Calculated properties

At the r²SCAN+rVV10 level, SiH₂I₂ adsorbed on single-layer MoS₂ without a substrate (molecularly adsorbed at 0.72 per nm²) shows a shortest nonbonded distance from adsorbate I to surface S of 3.88 Å, a largest change in I-Si bond length on adsorption of 0.003 Å and a largest change in Si-H bond length on adsorption of 0.002 Å.